First-principles data

According to HSE06, orthorhombic TaY2N3O (Immm) (at 10 GPa) has a lattice constant a of 3.820 Å, a lattice constant b of 3.918 Å, a lattice constant c of 12.06 Å, a density of 7.673 g/cm³, a mean distance to the nearest neighbour of 2.030 Å and a shortest distance from Y to its first shell of neighbours of 2.152 Å.
At the r²SCAN level, monoclinic AlGaIn4N3As3 (Cm) (at 5 GPa) shows a lattice constant a of 6.412 Å, a lattice constant b of 11.07 Å, a lattice constant c of 6.274 Å, a density of 6.133 g/cm³, a mean distance to the nearest neighbour of 2.136 Å and a shortest distance from N to its first shell of neighbours of 1.929 Å.